First-principles data

[GW (G0W0@HSE06)] RbPbBi (space group P6₃mc, #186), +3% biaxial strain in the (11-20) plane, other dimensions held: computed band-gap energy = 0.4 eV
[r²SCAN] 6H-SiC: Hill-averaged shear modulus GH = 202.7 GPa, Hill-averaged Young's modulus = 468.9 GPa, elastic constant C11 = 523.2 GPa, elastic constant C12 = 110.3 GPa, elastic constant C13 = 51.66 GPa; vs measured: shear modulus = 195 GPa (α (mainly 6H), ceramic, hot-pressed, Al-based sintering aid, ultrasonic wave speeds), Young's modulus = 410 GPa (α (mainly 6H), ceramic, 99.3% dense, sintered with 3700 ppm B, minor graphite), C11 = 500 GPa (6H, 300 K, ultrasonic resonance), C12 = 92 GPa (6H, 300 K, ultrasonic resonance), C13 = 52 GPa (6H)